{"compound": "O vacancy near the amorphous ZrO2/amorphous SiO2 interface", "system": "5.7 Å from interface 2 in a-ZrO2, coordinated by 3 Zr", "method": "HSE06", "remark": "one site in one model; the glass itself may hold the carrier; this method missed its lab check", "E − EV of amorphous ZrO2 for the vertical -1 → -2 transition [eV]": 5.42, "reorganisation energy released in charge state -2 after vertical charge transition from -1 [eV]": 0.64, "E − EV of amorphous ZrO2 for the vertical -2 → -1 transition [eV]": 3.95, "reorganisation energy released in charge state -1 after vertical charge transition from -2 [eV]": 0.83, "ΔQ (-1/-2) [amu^½ Å]": 3.1}
{"compound": "near-interfacial H_i defect in an a-ZrO2/a-Al2O3 stack", "system": "0.3 Å inside a-Al2O3 from interface 2, coordinated by 1 O (q = +1) or 2 Zr (q = -1)", "method": "HSE06", "remark": "one site in one model; a metastable level; the H stays a proton, with its electrons on the stack's own atoms; this method missed its lab check; includes rebonding", "E − EV of amorphous ZrO2 for the vertical -1 → 0 transition [eV]": 0.30, "reorganisation energy released in charge state 0 after vertical charge transition from -1 [eV]": 2.12, "ΔQ (0/-1) [amu^½ Å]": 4.2}